Calculated properties

W incorporated on the In sublattice complexed with a missing In atom in c-diindium trioxide (charge +1, spin 1/2, on the In site with 6 O at a mean 2.18 Å and the In site with 6 O at a mean 2.19 Å, about C1 symmetry, nucleus: In with 6 O at 2.15 to 2.20 Å, 4.51 Å from the atom with the most spin) was studied in DD-PBE0 on HSE06 geometries (remark: this charge is never the stable one), where its quadrupole coupling eQVzz/h of ¹¹⁵In equals 145 MHz and its net spin on the atom (in its Voronoi cell) equals 0.000 electrons.